* Nb2WCN2 (No. 187), sulfur on the nitrogen site (SN), site fraction 1/8: optB88-vdW D(E) averaged from about 0.4 eV below to about 0.4 eV above E_F 0.278 states/eV per atom
* NiCu5In2 (No. 123): BEEF-vdW D(E) averaged from about 0.4 eV below to about 0.4 eV above E_F 0.378 states/eV per atom